Task: estimate the r2SCAN meta-GGA result for the γ-line for a rigid shift of 1/3[01$\bar{1}$$\bar{1}$] on the (01$\bar{1}$2) plane of aluminum oxide (space group R$\bar{3}$c) (between atomic planes 1.35 Å apart) (remark: not checked against measurements).
Answer: unstable SFE with out-of-plane relaxation only 4483 mJ/m², normalized displacement at the GSFE curve maximum, with atoms relaxed only normal to the fault plane 0.56 and theoretical shear strength from the maximum slope of the γ-surface slip path, with relaxation only perpendicular to the slip plane 48.52 GPa

Task: estimate the LDA on r²SCAN geometries result for slip by 1/2[1-10] on (111) in InP (space group F-43m) (in the shuffle set, under 3% compressive strain along the plane's normal, counting the work against that constant stress) (remark: not checked against measurements).
Answer: unstable SFE with out-of-plane relaxation only 909 mJ/m²

Task: estimate the r2SCAN meta-GGA result for slip by 1/3[-12-10] on (10-11) in Ru (space group P63/mmc) (remark: not checked against measurements).
Answer: unstable SFE with out-of-plane relaxation only 1709 mJ/m², normalized displacement at the GSFE curve maximum, with atoms relaxed only normal to the fault plane 0.5 and theoretical shear strength from the maximum slope of the γ-surface slip path, with relaxation only perpendicular to the slip plane 23.65 GPa

Q: What does r2SCAN meta-GGA give for slip by 1/3[-12-10] on (10-10) in Zr (space group P63/mmc) (under 3% compressive strain along the plane's normal, counting the work against that constant stress) (remark: not checked against measurements)?
A: The unstable SFE with out-of-plane relaxation only is 295 mJ/m², the normalized displacement at the GSFE curve maximum, with atoms relaxed only normal to the fault plane is 0.36 and the theoretical shear strength from the maximum slope of the γ-surface slip path, with relaxation only perpendicular to the slip plane is 4.17 GPa.